Simulation summary

r²SCAN+rVV10 run on hexagonal ZnIn [P6_3/mmc], (10-11)-oriented surface finished: γ_surf = 0.77 J m⁻²
DFT (r2SCAN) run on Sr2CaGa8 [Immm], (105) surface finished: γ_surf = 0.87 J m⁻²
DFT (r2SCAN) run on monoclinic MgAu2O4 [P2_1/c], (100)-oriented surface (remark: may be polar) finished: γ_surf = 1.37 J m⁻²
r²SCAN+rVV10 run on tetragonal MgInN2 [I-42d], (112)-oriented surface finished: γ_surf = 0.61 J m⁻²
DFT (PBEsol) run on monoclinic Ag3In8Ga [C2], (120)-oriented surface finished: γ_surf = 0.65 J m⁻²
DFT (r2SCAN) run on orthorhombic TiV2C3 [Immm], (001)-oriented surface finished: γ_surf = 1.48 J m⁻²
r²SCAN+rVV10 run on tetragonal Y5GeTe4 [I4/m], (310)-oriented surface finished: γ_surf = 0.68 J m⁻²
DFT (r2SCAN) run on orthorhombic YRe2AlC [Cmcm], (110)-oriented surface finished: γ_surf = 2.04 J m⁻²
r²SCAN+rVV10 run on Sc10O6Se9 [C2/m], (20-3) surface finished: γ_surf = 0.68 J m⁻²
DFT (r2SCAN) run on Li2HfPt2Au [P4/mmm], (001) surface finished: γ_surf = 1.20 J m⁻²
DFT (r2SCAN) run on BaPd2O3 [I41/amd], (103) surface finished: γ_surf = 1.28 J m⁻²
DFT (r2SCAN) run on orthorhombic TiSnO4 [Pnc2], (111)-oriented surface finished: γ_surf = 1.40 J m⁻²
DFT (r2SCAN) run on monoclinic MnFeSi2 [P2_1], (102)-oriented surface finished: γ_surf = 1.86 J m⁻²
DFT (r2SCAN) run on hexagonal Ru2B [P6_3/mmc], (10-11)-oriented surface finished: γ_surf = 2.90 J m⁻²
r²SCAN+rVV10 run on CsScP2Se6 [P312], (0001) surface finished: γ_surf = 0.21 J m⁻²
DFT (r2SCAN) run on tetragonal HgGa2SiAs4 [I-42m], (110)-oriented surface finished: γ_surf = 0.62 J m⁻²
DFT (r2SCAN) run on orthorhombic Sc4GaO [Cmcm], (100)-oriented surface (remark: perhaps lowered by a distortion) finished: γ_surf = 1.23 J m⁻²
r²SCAN+rVV10 run on cubic (BF3)(PF3) [P2_13], (210)-oriented surface finished: γ_surf = 0.03 J m⁻²
DFT (PBEsol) run on tetragonal TaV7O [I-4m2], (001)-oriented surface finished: γ_surf = 2.89 J m⁻²
DFT (r2SCAN) run on LiBa4Ir3N6 [Im-3m], (211) surface finished: γ_surf = 0.68 J m⁻²
DFT (r2SCAN) run on cubic Si7C [P-43m], (311)-oriented surface finished: γ_surf = 1.31 J m⁻²
DFT (r2SCAN) run on trigonal BiSbTe4 [P3m1], (11-20)-oriented surface finished: γ_surf = 0.38 J m⁻²
DFT (r2SCAN) run on NaGeTe2 [P2/m], (001) surface finished: γ_surf = 0.21 J m⁻²
DFT (PBEsol) run on trigonal Pt2BeGa2 [P-3m1], (01-11)-oriented surface finished: γ_surf = 1.35 J m⁻²